Calculated properties

According to HSE06 ΔSCF on r²SCAN+rVV10 geometries, a surface Si atom (bonded to 3 N, and to Cl of the adsorbate; 0.3 Å below the adsorbate-free surface's top heavy atom; Si-N 1.70 to 1.76 Å, Si-adsorbate Cl 2.08 Å; one of 2 alike) beside intact adsorbed Si2Cl6 on clean β-Si3N4(0001) surface (coverage = 0.67/nm2) (remark: its lab check passed, but had no case like this; the surface is metastable, as it has a lower form; partly dissociated, with a bond stretched by over 18%; at best metastable, as a reacted form is lower) has a binding energy Eb of the silicon 2p3/2 level with respect to the vacuum level of the surface without adsorbates (calibrated to one measured line) of 107.89 eV and a Si 2p3/2 BE shift from the substrate signal of 1.08 eV.
According to PBEsol ΔSCF on r²SCAN+rVV10 geometries, a Si atom (in SiH2; bonded to 2 H, and to O and Ge of the surface) of reacted Si2H6 (split into H3OSi (with OH from the slab, on Ge) and H4Si (with no bond to the surface)) on OH- and H-passivated Ge(100)-2×1 (one of each per dimer, OH lining one side of the row and H the other) (coverage = 0.78/nm2) (remark: its lab check passed, but had no case like this; other products may be lower) has a binding energy Eb of the silicon 2p3/2 level with respect to the vacuum level of the surface without adsorbates (calibrated to one measured line) of 105.54 eV.
At the HSE06 ΔSCF on r²SCAN+rVV10 geometries level, a surface Si atom (bonded to 2 Si, and to N and Co of the adsorbate; 1.5 Å below the adsorbate-free surface's top heavy atom) beside reacted Co(CO)3(NO) (turned into C3HCoNO4 (with H from the slab, on Si)) on OH- and H-passivated Si(100)-2×1 (one of each per dimer, OH lining one side of the row and H the other) (coverage = 0.85/nm2) (remark: its lab check passed, but had no case like this; the surface is metastable, as it has a lower form; other products may be lower) shows a binding energy Eb of the silicon 2p3/2 level with respect to the vacuum level of the surface without adsorbates (calibrated to one measured line) of 104.54 eV and a Si 2p3/2 BE shift from the substrate signal of 0.86 eV.
According to r²SCAN ΔSCF on r²SCAN+rVV10 geometries, a Si atom (bonded to 3 H, and to 3 Ru of the surface) of intact adsorbed SiH2 on H-covered Ru(0001) (θ = 1 ML, fcc sites) (coverage = 0.99/nm2) (remark: its lab check passed, but had no case like this; a bond of the surface opens) has a Si 2p3/2 BE (vs. EF, one-point calibration to experiment) of 99.57 eV.
At the PBEsol ΔSCF on r²SCAN+rVV10 geometries level, a surface Si atom (bonded to Si and 3 Ge, and to N of the adsorbate; 2.8 Å below the adsorbate-free surface's top heavy atom) beside intact adsorbed NH3 on Si0.5Ge0.5(100)-(2×1), with one Cl on each dimer atom (coverage 0.82 per nm²) (remark: one random arrangement of the alloy) shows a binding energy Eb of the silicon 2p3/2 level with respect to the vacuum level of the surface without adsorbates (calibrated to one measured line) of 105.88 eV and a Si 2p3/2 BE shift from the substrate signal of 0.52 eV.
According to RPBE ΔSCF on r²SCAN+rVV10 geometries, a surface Si atom (bonded to 3 Co and 2 Si, and to Cl of the adsorbate; level with the adsorbate-free surface's top heavy atom) beside reacted GaCl3 (split into Cl2Ga (on Co and Si) and Cl (on Co and Si)) on bare CoSi2(111), ending in a Si-Co-Si trilayer (coverage 0.91 per nm²) (remark: its lab check passed, but had no case like this; other products may be lower) has a Si 2p3/2 BE (vs. EF, one-point calibration to experiment) of 99.75 eV and a Si 2p3/2 BE shift from the substrate signal of 0.25 eV.
At the PBEsol ΔSCF on r²SCAN+rVV10 geometries level, a surface Si atom (bonded to 2 Si and 4 Ti, and to C of the adsorbate; 0.1 Å below the adsorbate-free surface's top heavy atom) beside intact adsorbed CF on bare C54-TiSi2(001) (coverage 0.64 per nm²) (remark: its lab check passed, but had no case like this; the thin slab distorts; the surface is metastable, as it has a lower form; at best metastable, as a reacted form is lower) shows a Si 2p3/2 BE (vs. EF, one-point calibration to experiment) of 99.49 eV and a Si 2p3/2 BE shift from the substrate signal of 0.33 eV.
According to r²SCAN ΔSCF on r²SCAN+rVV10 geometries, a Si atom (bonded to H and 3 N, and to O of the surface) of intact adsorbed SiH(NMe2)3 on clean monoclinic HfO2(-111) surface (coverage = 0.76/nm2) (remark: its lab check passed, but had no case like this) has a binding energy Eb of the silicon 2p3/2 level with respect to the vacuum level of the surface without adsorbates (calibrated to one measured line) of 106.94 eV.
According to RPBE ΔSCF on r²SCAN+rVV10 geometries, a Si atom (bonded to 2 F, and to 3 Mo of the surface) of intact adsorbed SiF2 on clean Mo(110) (coverage = 0.89/nm2) (remark: its lab check passed, but had no case like this) has a Si 2p3/2 BE (vs. EF, one-point calibration to experiment) of 100.46 eV.
According to RPBE ΔSCF on r²SCAN+rVV10 geometries, a Si atom (in F3Si; bonded to 3 F, and to Ta of the surface) of reacted SiF4 (split into F3Si (on Ta) and F (on Ta)) on bare Ta(110) (coverage 0.81 per nm²) (remark: its lab check passed, but had no case like this; other products may be lower) has a Si 2p3/2 BE (vs. EF, one-point calibration to experiment) of 101.69 eV.
According to PBEsol ΔSCF on r²SCAN+rVV10 geometries, a Si atom (in H2ISi; bonded to 2 H and I, and to O of the surface) of reacted SiH2I2 (split into H2ISi (on O) and I (on La)) on hydroxylated hexagonal La2O3(0001), with 10.0 OH per nm² (coverage 0.83 per nm²) (remark: its lab check passed, but had no case like this; one of several forms of this termination; the surface is metastable, as it has a lower form; other products may be lower; a little less sure, as it converged slowly) has a binding energy Eb of the silicon 2p3/2 level with respect to the vacuum level of the surface without adsorbates (calibrated to one measured line) of 104.88 eV.
According to PBEsol ΔSCF on r²SCAN+rVV10 geometries, a surface Si atom (bonded to 3 O, and to N of the adsorbate; 1.8 Å below the adsorbate-free surface's top heavy atom) beside reacted ZrCp(NMe2)3 (split into C9H17FN2Zr (with F from the slab, with no bond to the surface) and C2H6N (on Si)) on F-covered α-cristobalite SiO2(101) (F coverage = 4.9 nm⁻²) (coverage = 0.61/nm2) (remark: its lab check passed, but had no case like this; other products may be lower) has a binding energy Eb of the silicon 2p3/2 level with respect to the vacuum level of the surface without adsorbates (calibrated to one measured line) of 108.54 eV and a Si 2p3/2 BE shift from the substrate signal of -0.96 eV.